{"formula": "Li2ZrTeO6", "sg": "R3", "case": "+1.6% biaxial strain in the (0001) plane, other dimensions held", "xc": "LDA+SOC", "elastic strain energy [meV/atom]": 4.877, "mean in-plane stress (negative in compression) [GPa]": 4.510}
{"formula": "ordered Hg0.5Zn0.5Te", "sg": "R3m, No. 160", "case": "(0001) biaxial strain, ε_∥ = +2.4%, ε_⊥ = 0", "xc": "DFT-PBE", "elastic strain energy [meV/atom]": 9.857, "mean in-plane stress (negative in compression) [GPa]": 1.856}
{"formula": "HfGe2SiO8", "sg": "Pmmm", "case": "+1.5% uniaxial strain along [001]", "xc": "SevenNet-0 (machine-learned potential)", "elastic strain energy [meV/atom]": 2.866, "uniaxial tensile stress (negative in compression) [GPa]": 5.965}
{"formula": "PtPd3CuAl3", "sg": "P4mm", "case": "-2.4% biaxial strain in the (100) plane", "xc": "DFT-r2SCAN", "remark": "doubtful", "elastic strain energy [meV/atom]": 2.018}
{"formula": "AgLiNa6S4", "sg": "C2/m, No. 12", "case": "+2% (010) biaxial strain", "xc": "DFT-PBEsol", "elastic strain energy [meV/atom]": 2.905, "mean in-plane stress (negative in compression) [GPa]": 1.059}
{"formula": "AgBaAs", "sg": "P6_3/mmc, No. 194", "case": "+1.5% [0001] uniaxial strain", "xc": "SevenNet-l3i5+D3(BJ) (machine-learned potential)", "elastic strain energy [meV/atom]": 0.944, "uniaxial tensile stress (negative in compression) [GPa]": 0.741}
{"formula": "In3GaSe3S", "case": "sheet, +1.5% biaxial strain in its plane", "xc": "DFT-r2SCAN", "elastic strain energy [meV/atom]": 3.702, "mean in-plane 2D stress (positive = tensile) [N/m]": 1.146}
{"formula": "TiBaO2S", "sg": "Pmm2, No. 25", "case": "-1.6% (010) biaxial strain", "xc": "MACE-MPA-0+D3(BJ) (machine-learned potential)", "elastic strain energy [meV/atom]": 5.243, "mean in-plane stress (negative in compression) [GPa]": -3.121}
{"formula": "potassium metaniobate (KNbO3)", "sg": "P4mm, No. 99", "case": "uniaxial [110] strain of -2.25%, laterally clamped", "xc": "PET-OMAD-S (machine-learned potential)", "elastic strain energy [meV/atom]": 6.426, "uniaxial tensile stress (negative in compression) [GPa]": -7.256}
{"formula": "ordered Mo0.5W0.5O3", "sg": "P4mm, No. 99", "case": "(110) biaxial strain, ε_∥ = +2.4%, ε_⊥ = 0", "xc": "CHGNet 0.3.0 (machine-learned potential)", "remark": "doubtful: the cells may differ in a second way, such as a distortion that only some of them made, so their differences needn't come from the stated change", "elastic strain energy [meV/atom]": 17.68}
{"formula": "Ge2SiN4", "sg": "P2_1/m, No. 11", "case": "+3% [001] uniaxial strain", "xc": "PET-MAD-S 1.6 (machine-learned potential)", "elastic strain energy [meV/atom]": 8.266, "uniaxial tensile stress (negative in compression) [GPa]": 7.707}
{"formula": "Al5GaSb3As3", "sg": "Pm, No. 6", "case": "+1.5% [001] uniaxial strain", "xc": "DFT-PBEsol", "elastic strain energy [meV/atom]": 1.862, "uniaxial tensile stress (negative in compression) [GPa]": 1.559}
{"formula": "NiPdCoSi6", "sg": "Imm2, No. 44", "case": "+0.8% [010] uniaxial strain", "xc": "MACE-MPA-0 (machine-learned potential)", "elastic strain energy [meV/atom]": 0.224, "uniaxial tensile stress (negative in compression) [GPa]": 0.638}
{"formula": "MoTiS4", "sg": "P-6m2, No. 187", "case": "+0.75% [1-100] uniaxial strain", "xc": "DFT (LDA)", "elastic strain energy [meV/atom]": 0.586, "uniaxial tensile stress (negative in compression) [GPa]": 1.373}
{"formula": "Ga2InPAs2", "sg": "P3m1, No. 156", "case": "+1% [11-20] uniaxial strain", "xc": "DFT (LDA)", "elastic strain energy [meV/atom]": 0.669, "uniaxial tensile stress (negative in compression) [GPa]": 0.932}
{"formula": "ordered Hf0.5Zr0.5O2", "sg": "Pc, No. 7", "case": "(001) biaxial strain, ε_∥ = +3%, ε_⊥ = 0", "xc": "PET-OMat-S+D3(BJ) (machine-learned potential)", "elastic strain energy [meV/atom]": 31.68, "mean in-plane stress (negative in compression) [GPa]": 13.44}
{"formula": "21R-SiC", "sg": "R3m", "case": "+4.5% uniaxial strain along [0001], other dimensions held", "xc": "non-SCC DFTB (tight binding)", "elastic strain energy [meV/atom]": 14.19, "uniaxial tensile stress (negative in compression) [GPa]": 5.357}
{"formula": "hcp titanium", "case": "+1.6% (0001) biaxial strain", "xc": "PET-MAD-S 1.6 (machine-learned potential)", "elastic strain energy [meV/atom]": 5.707, "mean in-plane stress (negative in compression) [GPa]": 3.246}
{"formula": "cubic caesium silver antimony bromide", "case": "-3% (001) biaxial strain", "xc": "PET-OMat-S (machine-learned potential)", "elastic strain energy [meV/atom]": 7.586, "mean in-plane stress (negative in compression) [GPa]": -1.263}
{"formula": "L10 FeNi", "case": "-2.4% (001) biaxial strain", "xc": "MEAM (force field)", "elastic strain energy [meV/atom]": 15.52, "mean in-plane stress (negative in compression) [GPa]": -9.312}
{"formula": "CuAg7O4", "sg": "R-3m", "case": "-1% biaxial strain in the (10-10) plane", "xc": "BLYP+D3(BJ)", "elastic strain energy [meV/atom]": 0.010, "mean in-plane stress (negative in compression) [GPa]": 0.001}
{"formula": "MoW2Si4Ge2", "sg": "C2, No. 5", "case": "-2.4% (001) biaxial strain", "xc": "PET-OMAD-S (machine-learned potential)", "elastic strain energy [meV/atom]": 19.56, "mean in-plane stress (negative in compression) [GPa]": -10.07}
{"formula": "dinickel germanide (Ni2Ge)", "sg": "P6_3/mmc, No. 194", "case": "+2% [0001] uniaxial strain", "xc": "PET-OMAD-S (machine-learned potential)", "elastic strain energy [meV/atom]": 3.110, "uniaxial tensile stress (negative in compression) [GPa]": 4.250}
{"formula": "Sn2SiGe3", "sg": "Cm, No. 8", "case": "+1.5% [010] uniaxial strain", "xc": "PET-OMAD-S (machine-learned potential)", "elastic strain energy [meV/atom]": 1.247, "uniaxial tensile stress (negative in compression) [GPa]": 1.013}
{"formula": "wurtzite indium monophosphide", "case": "+2% (0001) biaxial strain", "xc": "PBE+D3(BJ)", "elastic strain energy [meV/atom]": 8.533, "mean in-plane stress (negative in compression) [GPa]": 2.550}
{"formula": "Zn5MgO6", "sg": "P31m, No. 157", "case": "+2% (10-10) biaxial strain", "xc": "DFT-PBEsol", "elastic strain energy [meV/atom]": 5.304, "mean in-plane stress (negative in compression) [GPa]": 3.823}
{"formula": "Ga4Tl4S3Se5", "sg": "P3m1, No. 156", "case": "+2% (0001) biaxial strain", "xc": "PET-MAD-S 1.6+D3(BJ) (machine-learned potential)", "elastic strain energy [meV/atom]": 5.670, "mean in-plane stress (negative in compression) [GPa]": 1.665}
{"formula": "ordered Ge0.75Si0.25", "sg": "P-6m2, No. 187", "case": "-1% [0001] uniaxial strain", "xc": "DFT-r2SCAN", "elastic strain energy [meV/atom]": 1.432, "uniaxial tensile stress (negative in compression) [GPa]": -1.902}
{"formula": "CoB", "sg": "Pnma", "case": "-3.6% uniaxial strain along [100]", "xc": "DFT (LDA)", "elastic strain energy [meV/atom]": 10.56, "uniaxial tensile stress (negative in compression) [GPa]": -12.98}
{"formula": "Zr2TiGeO8", "sg": "Cm", "case": "-3.6% biaxial strain in the (010) plane, other dimensions held", "xc": "rigid-ion Morse (force field)", "remark": "doubtful: it relaxed to a cell whose proportions differ from the given one's by over 8%", "elastic strain energy [meV/atom]": 58.95, "mean in-plane stress (negative in compression) [GPa]": -22.50}
{"formula": "wurtzite aluminium arsenide", "case": "-1% (10-10) biaxial strain", "xc": "DFT-PBE", "elastic strain energy [meV/atom]": 2.115, "mean in-plane stress (negative in compression) [GPa]": -1.433}
{"formula": "MoSn3S8", "sg": "R-3m", "case": "+2.4% biaxial strain in the (0001) plane", "xc": "PET-MAD-S 1.6 (machine-learned potential)", "elastic strain energy [meV/atom]": 6.505, "mean in-plane stress (negative in compression) [GPa]": 1.763}